{"compound": "P vacancy near the interface of Al₂O₃ on InP(001) with In surface termination", "system": "2.0 Å into the InP from interface 1, the upper cation-terminated (001) face of InP against Al2O3, at a site bonded to 4 In", "method": "TASK", "remark": "one site in one model; shallow levels aren't counted; includes a wider rearrangement of the stack; a charge may be bound only by the small cell", "stable charge state q at EF = EV (InP) [e]": 1, "stable charge state for the Fermi level at the InP conduction band minimum [e]": -1}